Calculated properties

Crystal  Symmetry  System  Theory  Remark  Static dielectric constant
aluminum tantalate  C2/c  -  r2SCAN  doubtful  20.6
CsNaSeF6  P312  +1% biaxial strain in the (0001) plane  r2SCAN  -  13.5
RhLi2O2F  P-3m1  -  r2SCAN  -  16.9
WY6O12  R-3  -  r2SCAN  -  22.4